Calculated properties

At the transition-state theory on RPBE level, one adsorbed Co atom at an A-type step (square, {100}-like step face) on Co(0001) (remark: the same calculation in r2SCAN+rVV10 missed its lab check on barriers) shows a rate per path of hopping on the terrace (25 °C) of 2.8e+10 s⁻¹ and a rate per path of hopping on the terrace (100 °C) of 6.9e+10 s⁻¹.